A C atom (in C11H20O2; bonded to 3 H and C; one of 6 alike) of reacted 2,2,6,6-tetramethyl-3,5-heptanedione (enol) (turned into C12H23O2 (with CH3 from the slab, on Si)) on a-SiO$_2$ with CH$_3$ bonded to surface Si at 4.1 groups/nm² (coverage 0.34 × 10¹⁴ cm⁻²) was studied in r2SCAN on r2SCAN+rVV10 geometries (remark: one small patch, and a learned potential made the glass; other products may be lower), where its ground-state q$_{Bader}$(C) equals -0.01 e, its Q$_{Bader}$ of C (final state, incl. core-hole charge) equals -1.09 e, its core-hole-induced increase in the adsorbate's Bader electron count (overestimates CT) equals 0.09 and its difference between the highest and lowest initial-state C 1s shifts of like atoms equals 0.55 eV.

Within r2SCAN on r2SCAN+rVV10 geometries, a C atom (bonded to 3 H and C; one of 2 alike) of intact adsorbed Ru(EtCp)2 on Ru(0001)-(2×2) with 0.25 ML of O in hcp sites (coverage 0.99 × 10¹⁴ cm⁻²) is found to have a ground-state q$_{Bader}$(C) of 0.03 e and a difference between the highest and lowest initial-state C 1s shifts of like atoms of 0.18 eV.